With r²SCAN, we obtain for Ce2Rh2Tl (P4/mbm, #127) a states at Fermi level with spin-orbit coupling of 1.38 per eV per atom.
With r²SCAN, we obtain for Sc5Zr5Ga6 (Amm2, #38) a states at the Fermi level of 0.73 per eV per atom.
Calculations on Ta5VMn4 (P4/mmm, #123) with r²SCAN yield an energy of formation of -0.10 eV per atom.
With r²SCAN+rVV10, we obtain for Ba3CmSe7 (Imm2) a band centre from the Fermi level (filled shells, Se 4p) of -1.78 eV.
Calculations on Na4Sr2SiP4 (Cc, #9) with r²SCAN yield a hole mass (at 18° from [101]) of 2.7 m_e, a hole mass (at 4° from [10−1]) of 3.0 m_e and a hole mass (along b) of 5.8 m_e.
With r²SCAN, we obtain for BaPr2CoS5 (I4/mcm, #140) a shear modulus of 36.5 GPa, a Young's modulus of 92.3 GPa, a Poisson ratio of 0.27, a density of 4.97 g/cm³, a hydrostatic bulk modulus of 65.7 GPa and a universal anisotropy index of 0.07.
Calculations on Sr4Pt2Au (R-3m, #166) with r²SCAN yield a states at Fermi level with spin-orbit coupling of 0.59 per eV per atom.
Calculations on C20H12CuN2O4 (P21/c, #14) with r²SCAN+rVV10 yield a hole mass (along a) of 27 m_e.
Calculations on C32H20Cu2Mo4N4O17 (P-1) with r²SCAN+rVV10 yield a mean Bader charge (N) of -1.32 e, a mean Bader charge (H) of 0.11 e, a mean Bader charge (Cu) of 1.23 e, a mean Bader charge (Mo) of 2.79 e, a mean Bader charge (C) of 0.23 e and a mean Bader charge (O) of -1.05 e.
Calculations on AgNi2TeO6 (P1) with r²SCAN+U yield a bulk modulus of 154 GPa.
Calculations on Er2Ni12As7 (P-6, #174) with r²SCAN yield a bulk modulus of 163 GPa.
With r²SCAN+rVV10, we obtain for Rb2Zn3Se4 (Ibam, #72) an energy above hull of 0.0 meV/atom, a cohesive energy of 3.02 eV/atom and a density of 4.79 g/cm³.
Calculations on YNpO4(OH)2 (P-1, #2) with r²SCAN yield an elastic constant (C24) of 12.0 GPa, an elastic constant (C25) of 7.9 GPa, an elastic constant (C26) of -3.1 GPa, an elastic constant (C34) of -12.5 GPa, an elastic constant (C35) of -3.6 GPa and an elastic constant (C36) of -2.6 GPa.
With HSE, we obtain for KFe(CO)3(CN)3 (R-3, #148) a theoretical least direct gap of 5.91 eV and a theoretical band gap with spin-orbit coupling of 5.90 eV.
With r²SCAN, we obtain for Tm5As2O10Cl (C2/m, #12) a hole mass (at 6° from a) of 1.5 m_e, a hole mass (at 6° from the normal to the ab plane) of 12 m_e and a hole mass (along b) of 13 m_e.
With r²SCAN+U, we obtain for LiTiP2O7 (P21, #4) a net moment of 0.09 μB per atom.
With r²SCAN, we obtain for Ta3PtN (P21/m) a states at the Fermi level of 0.54 per eV per atom.
With r²SCAN, we obtain for Sr2Ga3Al5 (Ibam, #72) an interband ε2 (0.5 eV) of 31, an interband ε2 (0.75 eV) of 33, an interband ε2 (1 eV) of 24, an interband ε2 (1.25 eV) of 21, an interband ε2 (1.5 eV) of 25 and an interband ε2 (2 eV) of 32.
With r²SCAN+rVV10, we obtain for AuGe4Te5 (I4/mmm, #139) a states at the Fermi level per eV per atom of its element (Au 5d) of 0.20, a states at the Fermi level per eV per atom of its element (Ge 4s) of 0.066, a states at the Fermi level per eV per atom of its element (Ge 4p) of 0.092, a states at the Fermi level per eV per atom of its element (Te 5s) of 0.011 and a states at the Fermi level per eV per atom of its element (Te 5p) of 0.26.
With r²SCAN+U, we obtain for EuCu(SeO3)2 (C2/c) a states at the Fermi level of 0.67 per eV per atom.
With r²SCAN+rVV10, we obtain for Mn2CrTiTe6 (R3) a site moments (Cr) of 3.34 μB and a site moments (Ti) of 0.75 μB.
With r²SCAN, we obtain for Sc5Ir6Zn (Immm) a width of hyperbolic range of 0.00 eV and a mean interband ε2 from 800 to 2500 nm of 43.
With r²SCAN+rVV10, we obtain for La2MgCBi (P4/mmm, #123) a mean interband ε2 from 800 to 2500 nm of 11.
Calculations on C16H28N2O4 (P-1, #2) with r²SCAN+rVV10 yield an electrons per atom (filled shells, N 2p) of 3.2 and a band centre from the valence band top (filled shells, N 2p) of -4.56 eV.
With r²SCAN+rVV10, we obtain for Y5SnTe4 (I4/m, #87) a mean Bader basin volume (Y) of 17.3 Å³, a mean Bader basin volume (Sn) of 42.4 Å³ and a mean Bader basin volume (Te) of 40.9 Å³.
Calculations on C9H8Br2O3 (P21, #4) with r²SCAN+rVV10 yield an elastic constant (C11) of 21.9 GPa, an elastic constant (C12) of 12.5 GPa, an elastic constant (C13) of 12.0 GPa, an elastic constant (C22) of 29.2 GPa, an elastic constant (C23) of 7.2 GPa and an elastic constant (C33) of 28.9 GPa.
Calculations on K2Hg(SeO3)2 (R-3m, #166) with r²SCAN yield an electrons per atom (filled shells, O 2p) of 5.0 and a band centre from the valence band top (filled shells, O 2p) of -2.41 eV.
Calculations on V3Fe5 (Cmmm) with r²SCAN yield an elastic constant (C44) of 84.9 GPa, an elastic constant (C55) of 108 GPa and an elastic constant (C66) of 111 GPa.
With r²SCAN+rVV10, we obtain for CuSe6F2 (P-1) an electron mass (at 9° from [01−1]) of 0.99 m_e, an electron mass (at 10° from [1−1−1]) of 3.5 m_e and an electron mass (at 21° from the normal to the bc plane) of 6.0 m_e.
Calculations on C5H4BrClCuN (P21/c, #14) with r²SCAN+rVV10 yield a mean Bader charge (N) of -1.31 e, a mean Bader charge (H) of 0.10 e, a mean Bader charge (Cu) of 0.56 e, a mean Bader charge (C) of 0.23 e, a mean Bader charge (Br) of -0.56 e and a mean Bader charge (Cl) of -0.23 e.
With HSE, we obtain for C10H8MnO6 (C2/c, #15) a theoretical band gap of 3.34 eV.
Calculations on SnNb3S6 (P6322, #182) with HSE yield a theoretical band gap with spin-orbit coupling of 0.00 eV.